We ran GGA-PBEsol on a beryllium atom occupying a silicon lattice site in zinc-blende GeSi (ordered host, defect in charge state -2) and found that its nearest-neighbor Be–Ge distance (4 Ge atoms) is 2.23 Å and its Be–Ge bond-stretching force constant (4 nearest Ge neighbours) is 5.6 eV/Å².